According to r²SCAN, BaRhSbF (#129) has a lattice parameter a of 4.443 angstrom, a cell parameter along the c axis of 9.295 angstrom, a ρ of 6.895 g/cc, an average nearest-neighbor distance of 2.627 angstrom and an average distance from Rh to its 4 nearest neighbors of 2.599 angstrom. At the r2SCAN+D3(BJ) level, HfTaSn₂S₈ (#12) shows a lattice parameter a of 24.40 angstrom, a cell parameter along the b axis of 3.569 angstrom and a cell parameter along the c axis of 6.201 angstrom. At the r²SCAN level, Co₆TiSi₄ (#187) shows a lattice parameter a of 6.454 angstrom, a cell parameter along the c axis of 3.471 angstrom, a ρ of 6.814 g/cc, an average nearest-neighbor distance of 2.274 angstrom and an average distance from Ti to its 12 nearest neighbors of 2.810 angstrom. According to r²SCAN, Sb substituting for Al in B2 RuAl (Pm-3m) (6.25% Sb) has a lattice parameter a of 2.997 angstrom, an average bond length at the dopant site (8 nearest neighbors) of 2.612 angstrom and a relative variation of the volume per atom of 1.477 %. According to r²SCAN, an I dopant on a Te site (site 2 of 3) in Zn₄STe₃ (#160) (site fraction 1/12) has a lattice parameter a of 4.230 angstrom, a cell parameter along the c axis of 41.33 angstrom, an average bond length at the dopant site (4 nearest neighbors) of 2.872 angstrom and a relative variation of the volume per atom of 1.612 %. According to HSE06, KLi₂LuSb₂ (#164) has a lattice parameter a of 4.630 angstrom, a cell parameter along the c axis of 8.678 angstrom, a ρ of 4.860 g/cc, an average nearest-neighbor distance of 2.927 angstrom and a minimum nearest-neighbour distance of 2.674 angstrom. According to r²SCAN, a W dopant on an Al site (11-fold site) in Pt₂Al₃ (#164) (site fraction 1/27) has a lattice parameter a of 4.215 angstrom, a cell parameter along the c axis of 5.206 angstrom, an average bond length at the dopant site (11 nearest neighbors) of 2.816 angstrom and a relative variation of the volume per atom of 0.529 %. According to r2SCAN+rVV10, P substituting for Pt in PtTe (R-3m) (1 in 14) has a lattice parameter a of 3.969 angstrom, a cell parameter along the c axis of 20.00 angstrom, an average bond length at the dopant site (6 nearest neighbors) of 2.679 angstrom and a relative variation of the volume per atom of -0.904 %. At the r²SCAN level, a Si dopant on a C site (site 1 of 2) in TaNb₂C₃ (#12) (site fraction 1/18) shows a lattice parameter a of 5.529 angstrom, a cell parameter along the b axis of 9.585 angstrom, a cell parameter along the c axis of 5.529 angstrom, an average bond length at the dopant site (6 nearest neighbors) of 2.418 angstrom and a relative variation of the volume per atom of 2.800 %. According to r²SCAN, Ge substituting for P in CsNaPH (P3m1) (25% Ge) has a lattice parameter a of 5.131 angstrom, a cell parameter along the c axis of 5.000 angstrom and a relative variation of the volume per atom of 4.214 %. According to r²SCAN, a Ru dopant on a Sn site in Sn₆SiO₈ (#119) (site fraction 1/12) has a lattice parameter a of 7.255 angstrom, a cell parameter along the c axis of 10.28 angstrom, an average bond length at the dopant site (2 nearest neighbors) of 1.929 angstrom and a relative variation of the volume per atom of -2.706 %. According to r²SCAN, Ir₇Rh (#225) has a lattice parameter a of 7.677 angstrom. According to r²SCAN, SrCuAsF (#129) has a lattice parameter a of 4.104 angstrom, a cell parameter along the c axis of 8.634 angstrom, a ρ of 5.597 g/cc, an average nearest-neighbor distance of 2.460 angstrom and a minimum nearest-neighbour distance of 2.431 angstrom. At the r²SCAN level, a Se dopant on a Br site (site 1 of 2) in Sc₇CoBr₁₂ (#148) (4.17% Se-doped) shows a lattice parameter a of 13.91 angstrom, a cell parameter along the c axis of 9.634 angstrom, an average bond length at the dopant site (3 nearest neighbors) of 2.651 angstrom and a relative variation of the volume per atom of -0.557 %. According to r²SCAN, Sn substituting for In (next to 2 As and 2 P) in In2Ga5P6As (P1) (1 in 4) has a lattice parameter a of 3.964 angstrom, a cell parameter along the b axis of 8.922 angstrom, a cell parameter along the c axis of 9.789 angstrom, an average bond length at the dopant site (4 nearest neighbors) of 2.592 angstrom and a relative variation of the volume per atom of 1.061 %. According to r²SCAN, a Si dopant on a Ge site in La₃In₄Ge (#140) (site fraction 1/4) has a lattice parameter a of 8.674 angstrom, a cell parameter along the c axis of 12.18 angstrom, an average bond length at the dopant site (6 nearest neighbors) of 3.152 angstrom and a relative variation of the volume per atom of -0.099 %. According to r²SCAN, Ge₂HfTiO₆ (#160) has a lattice parameter a of 5.633 angstrom and a cell parameter along the c axis of 14.32 angstrom. At the r²SCAN level, NbNiAl₂ (#123) shows a lattice parameter a of 2.858 angstrom and a cell parameter along the c axis of 6.926 angstrom. At the r2SCAN+D3(BJ) level, a P dopant on a S site (site 3 of 3) in TaMo₃S₆Se₂ (#187) (site fraction 1/18) shows a lattice parameter a of 3.245 angstrom, a cell parameter along the c axis of 24.74 angstrom, an average bond length at the dopant site (3 nearest neighbors) of 2.420 angstrom and a relative variation of the volume per atom of -0.403 %. According to PBEsol, P substituting for C (next to 1 H) in ZnC4H2O4 (C2/c) (1 in 16) has a lattice parameter a of 7.090 angstrom, a cell parameter along the b axis of 6.629 angstrom, a cell parameter along the c axis of 13.57 angstrom, an average distance from the dopant site to its nearest neighbor of 1.423 angstrom and a relative variation of the volume per atom of 1.474 %. At the r²SCAN level, a Zn dopant on a Mg site in MgCu4Sn-type MgLaNi₄ (site fraction 1/4) shows a lattice parameter a of 7.056 angstrom, an average bond length at the dopant site (16 nearest neighbors) of 2.947 angstrom and a relative variation of the volume per atom of -0.815 %. According to PBEsol, an Ag dopant on a Ru site (site 2 of 3) in Ru₃Co₆Cu₅ (#156) (11.1% Ag-doped) has a lattice parameter a of 2.558 angstrom, a cell parameter along the c axis of 28.60 angstrom, an average bond length at the dopant site (12 nearest neighbors) of 2.608 angstrom and a relative variation of the volume per atom of 0.502 %. At the HSE06 level, Zr₃Pt₄As₄ (#121) shows a lattice parameter a of 6.134 angstrom, a cell parameter along the c axis of 12.03 angstrom, a ρ of 9.935 g/cc, an average nearest-neighbor distance of 2.617 angstrom and an average distance from Pt to its 7 nearest neighbors of 2.631 angstrom. At the r²SCAN level, Sr₅O₄ (#87) shows a lattice parameter a of 8.326 angstrom, a cell parameter along the c axis of 5.235 angstrom, a ρ of 4.595 g/cc, an average nearest-neighbor distance of 2.539 angstrom and a minimum nearest-neighbour distance of 2.525 angstrom.